The reaction Ta(NtBu)(NMe2)3 → Ta(NtBu)(NMe2)2* + NMe2* (Ta(NtBu)(NMe2)3 = (tert-butylimido)tris(dimethylamido)tantalum) at a full inhibitor layer of aniline (bound by aniline → C6H6N* + ½ H2; 1.9 per nm²) on bare Ru(0001) surface (surface cell area 1.57 nm²) was studied in rev-vdW-DF2//r2SCAN+rVV10 (remark: not checked against measurements), where its ΔE_r for forming the adsorbed products from the non-interacting reactants equals -0.64 eV. the elementary step CH2NH2* + * → CH2* + NH2* on Mo(321) was studied in RPBE//rev-vdW-DF2 (remark: not checked against measurements), where its ΔE of reaction with adsorbates at infinite separation equals -1.03 eV.